Calculated properties

r²SCAN run on germanium (Ge), substitutional tin next to lithium in an interstitial position, at the measured lattice, charge +1, atom: Ge with 3 Ge at 2.43 to 2.47 Å, 1 Li at 2.56 Å and 1 Sn at 2.63 Å, 2.6 Å from the defect finished: Bader charge of Ge (ground state) = -0.23 e, change in the Bader charge of Ge (from the perfect crystal) = -0.23 e
RPBE//rev-vdW-DF2 run on the reaction CH3OH* → CH3* + OH* on Rh(211) precovered with 5.6 Cl per nm², 1.07 nm² cell finished: activation barrier from the adsorbed reactant = 2.17 eV, reverse activation barrier from the separately adsorbed products = 1.76 eV, energy of the transition state relative to the gas-phase reactant = 2.21 eV, energy of the transition state less that on the clean surface, both relative to the gas = 0.82 eV
B3LYP-D4/C-PCM run on the aqueous cleavage of the Si-Si bond of Si(OH)3-Si(OH)3 (a cluster model of silicon) by OH⁻, 3 further explicit waters, etchant at 1 mol/L, associative path (remark: this method missed its lab check; B3LYP-D4 and ωB97M-V disagree, so the saddle may be misplaced) finished: Gibbs energy rise at 25 °C (between the two points that set ωB97M-V's barrier) = 77.7 kJ/mol
HSE06 run on Ta_Hf defect near the interface between amorphous HfO2 and the amorphous SiO2 beneath it, d = 0.1 Å from interface 2 into a-HfO2, local coordination 7 × O (remark: one site in one model; a metastable level; the glass itself may hold the carrier; includes a wider rearrangement of the stack; not converged with the cell's size; this method missed its lab check) finished: transition level above valence band of amorphous SiO2 (-2/-3) = 5.08 eV, transition level below conduction band of amorphous SiO2 (-2/-3) = 2.39 eV
RPBE//rev-vdW-DF2 run on SiH2I on Ni/Si-terminated NiSi(111) with 0.6 iPr-dad nm⁻² preadsorbed, 1.54 nm² cell, iPr-dad: 1,4-diisopropyl-1,4-diazabutadiene (remark: the same calculation in rev-vdW-DF2 missed its lab check on clean surfaces; the clean surface's cell may differ in width) finished: change in adsorption energy from the clean surface (positive if weaker) = 0.01 eV
rev-vdW-DF2 run on reaction Si3H8* → SiH3SiH2* + SiH3* on Si-terminated IrSi(011) (axes b < a < c) precovered with 4.4 PF3 per nm², surface cell area 1.57 nm² (remark: this method missed its lab check on clean surfaces' barriers; further bonds break past the saddle) finished: activation barrier from the adsorbed reactant = 1.74 eV, energy of the transition state relative to the gas-phase reactant = 1.34 eV
r²SCAN+rVV10 run on hydroxylated (101) face of α-cristobalite SiO2 with 4.9 OH nm⁻² present as single silanols, band of the bend of OH bonded to Si (the lower in wavenumber of 2 such; one mode per cell) at the reacting site after the step O-HfCl3* + iPrOH → O-HfCl2(OiPr)* + HCl (earlier: HfCl4 binds at O-H and loses Cl as HCl), cell area 1.6 nm² (remark: not checked against measurements; the product may have lower forms) finished: infrared intensity (per cell, field normal to the surface) = 100 km/mol
r²SCAN run on antimony-doped anatase TiO2 (I41/amd), 6.25% Ti-site substitution, 1.8×10²¹ cm⁻³, periodic charge-neutral doping, pristine r2SCAN lattice constants, SOC not included (remark: the same calculation in HSE06 missed its lab check) finished: theoretical change in the band gap (undoped host with as many electrons in jellium) = 0.085 eV, optical effective mass (undoped host with as many electrons in jellium) = 1.11 m_e, unscreened plasma energy (undoped host with as many electrons in jellium) = 1.51 eV
CCSD(T)//ωB97X-D3(BJ) run on the gas-phase protolysis MoOCl2F2 + HF → MoOClF3 + HCl (remark: the same calculation in ωB97M-V missed its lab check on transition metals' reaction enthalpies) finished: reaction enthalpy at 298 K = -10.8 kJ/mol
r²SCAN+rVV10 run on amorphous InGaZnO4 with 6.9 OH per nm², band of the Ga-O stretch of O bonded to Ga and W (mixed with the W-O stretch of O bonded to Ga and W; one mode per cell) at the reacting site after the step O-H* + O-WF5* → (O)2WF4* + HF (earlier: WF6 binds at O-H and loses F as HF), 1.2 nm² cell (remark: one small patch, and a learned potential made the glass; the product may have lower forms) finished: mean length of the stretching bonds = 1.843 Å, Cartesian force constant between the bond's two atoms (along the bond) = 11.1 eV/Å², share of the named motion in the band = 70 %
PBE0-D3(BJ)//ωB97X-D3(BJ) run on gas-phase dissociative electron attachment e⁻ + CoCp(SMe2) → CoCp⁻ + Me2S (remark: not checked against measurements; a structure keeps a stray imaginary mode) finished: thermochemical threshold energy at 0 K = 0.66 eV
r²SCAN on HSE06 geometries run on gallium arsenide (GaAs), antisite arsenic on the gallium sublattice next to a gallium-site vacancy, charge -2, spin 1/2, about Cs symmetry, nucleus: Ga with 4 As at 2.45 to 2.46 Å, 6.11 Å from the atom with the most spin, mean of 2 alike finished: net spin on the atom (in its Voronoi cell) = 0.009 electrons
HSE06 run on sapphire (alumina), calcium incorporated on the aluminum sublattice, charge +2, spin 3/2, about C3 symmetry, nucleus: Al with 6 O at 1.82 to 1.99 Å, 3.25 Å from the atom with the most spin, mean of 3 alike (remark: the ground state is unsure; the isotropic part lacks core polarization) finished: principal ²⁷Al hyperfine value (smallest in size) = -3.39 MHz, principal ²⁷Al hyperfine value (middle in size) = -4.00 MHz, principal ²⁷Al hyperfine value (largest in size) = -4.40 MHz
r²SCAN with semicore states run on amorphous phase of In-Ga-Zn-O with 2:3:1 cation stoichiometry, In atom (bonded to 5 O at 2.02 to 2.20 Å), quenched sample no. 4, free of defects (remark: such values missed their lab check, which had only other elements; a learned potential made the glass; the sign means little, as η is near 1) finished: quadrupole coupling C_Q of ¹¹⁵In = 192 MHz
r²SCAN run on charge-compensated Ho-doped tetragonal Hf0.5Zr0.5O2 (P42/nmc) with Ho on 6.25% of cation sites and vacancies on 1.56% of O sites, zero external stress, random alloy modelled by one Hf15Zr15Ho2O63 SQS (remark: the same calculation in r2SCAN+rVV10 missed its lab check) finished: energy relative to the polar Pca21 phase = 24.9 meV per formula unit
r²SCAN+rVV10//rev-vdW-DF2 run on elementary step SiH3CH3* ⟶ CH3* + SiH3* on NiSi2(111) (Si termination) precovered with 5.2 CH2CHCH2/nm², surface cell area 1.15 nm² (remark: the same calculation in rev-vdW-DF2 missed its lab check on clean surfaces' barriers; the surface itself rearranges; the layer has a lower arrangement that the search missed; the barrier may be too high, as the path starts above the reactants' lowest state; the layer rearranges into a higher form than its reference, and a lower one may exist; the search may have missed a lower arrangement of the layer) finished: activation barrier from the adsorbed reactant = 3.23 eV, reverse activation barrier from the separately adsorbed products = 3.35 eV
harmonic transition-state theory on rev-vdW-DF2 run on the reaction SiH2I2* → SiHI2* + H* on Si-terminated tetragonal WSi2(112) precovered with 9.6 CO per nm², 1.24 nm² cell (remark: this method missed its lab check on clean surfaces' barriers; the layer has a lower arrangement that the search missed; the surface itself rearranges; counts from the reactant's rearranged layer; the search may have missed a lower arrangement of the layer; may include a further rebuilding of the surface; the layer is metastable; only an estimate, as no saddle converged) finished: log10 of the reaction probability per collision from the gas (300 °C, if the layer doesn't block it) = -16.7
rev-vdW-DF2 run on interstitial C atom beneath the NiAl(100) surface with Al termination, 1.5 C atoms/nm², lowest-energy site 2.15–4.3 Å below the surface finished: height of C above the clean surface's top atoms = -2.90 Å, distance from C to the nearest Al = 1.89 Å, distance from C to the nearest Ni = 1.95 Å, Bader charge of C = -1.75 e
harmonic transition-state theory on rev-vdW-DF2 run on CHCHNH* dissociation to CHCHN* + H* on the CoSi2(110) surface exposing both Co and Si (remark: this method missed its lab check on barriers) finished: log10 of the forward rate constant in s⁻¹ (200 °C) = -0.1, log10 of the forward rate constant in s⁻¹ (300 °C) = 2.2, log10 of the forward rate constant in s⁻¹ (400 °C) = 3.9, log10 of the backward rate constant in s⁻¹ (300 °C, per site at unit coverages) = 3.1
HSE06+D3(BJ) run on V_S+NH defect near the interface of a-SiO2 on single-layer MoS2, 1L-MoS2 side of interface 1, defect-interface separation 1.5 Å (remark: one site in one model; not checked against measurements) finished: passivation reaction energy (negative if exothermic) exchanging atoms with N2 molecules and H2 molecules (Fermi level at mid-gap of monolayer MoS2) = -3.06 eV, passivation reaction energy (negative if exothermic) from NH3, releasing H2 (Fermi level at mid-gap of monolayer MoS2) = -1.94 eV
transition-state theory on r²SCAN+rVV10 with PBEsol's prefactor run on a single Co adatom on Al(111) with Mo in a quarter of its top layer (remark: not checked against measurements; the adatom is metastable, as it's lower once it enters or rearranges the surface; the adatom is partly embedded, or the surface buckles under it; functionals disagree on its spin; the slab's magnetism may be an artefact; the added element's arrangement is assumed) finished: rate per path of hopping in the easiest direction (25 °C) = 240000 s⁻¹, rate per path of hopping in the easiest direction (100 °C) = 7.3e+06 s⁻¹, rate per path of hopping in the easiest direction (250 °C) = 3.6e+08 s⁻¹, rate per path of hopping in the easiest direction (400 °C) = 3.2e+09 s⁻¹
r²SCAN+rVV10 run on uncovered GaN(10-10), band of the rock of CH3 bonded to N (the 3rd highest in wavenumber of 3 such; one mode per cell) at the reacting site after the step Hf(NMe2)4 → Hf(NMe2)3* + NMe2*, cell area 1.0 nm² (remark: not checked against measurements; the product may have lower forms) finished: infrared intensity (per cell, field normal to the surface) = 1.3 km/mol
HSE06 run on Si2N2O (Cmc21), Co on Si's site, charge +1, spin 3, about C1 symmetry, nucleus: N with 2 Si at 1.75 to 1.76 Å and 1 Co at 1.91 Å, 1.91 Å from the atom with the most spin finished: principal ¹⁴N hyperfine value (smallest in size) = 4.13 MHz, principal ¹⁴N hyperfine value (middle in size) = 8.19 MHz, principal ¹⁴N hyperfine value (largest in size) = 20.2 MHz, core-polarization part of the isotropic ¹⁴N hyperfine coupling = -6.44 MHz
PBEsol on HSE06 geometries run on m-zirconia, silicon incorporated on the zirconium sublattice next to titanium incorporated on the zirconium sublattice, charge -1, spin 1/2, about C1 symmetry, nucleus: Ti with 7 O at 2.01 to 2.37 Å and 1 Si at 2.84 Å, part of the defect and with the most spin (remark: transition-metal guests' couplings missed their lab check; the orbital term is left out, and may be large) finished: axial ⁴⁷Ti hyperfine coupling b (A∥ = a + 2b) = 13.6 MHz